Compound & System & Functional & Remark & ΔBE(Zn 2p3/2) vs. the substrate peak [eV] \\
\hline
clean wurtzite ZnO(10$\bar{1}$0) & surface Zn atom (bonded to O, and to 2 N of the adsorbate; 1.5 Å above the adsorbate-free surface's top heavy atom) beside the adsorbed product of the step Hf(NMe2)3* → Hf(NMe2)2* + NMe2* (earlier: Hf(NMe2)4 dissociates at its bond to NMe2), adsorbed at an areal density of 0.75/nm² & PBEsol ΔSCF on r2SCAN+rVV10 geometries & its lab check passed, but had no case like this; the product may have lower forms & 1.31 \\